Computed values

Crystal & Symmetry & Functional & d ln μ/d ln V of the magnetic moment μ & Bulk modulus (K) [GPa] \\
\hline
La5Ca3 & P4/mmm & DFT-r2SCAN & 2.06 & 19.6 \\
Y6CS2 & C2/m & r²SCAN+rVV10 & 1.32 & 62.4 \\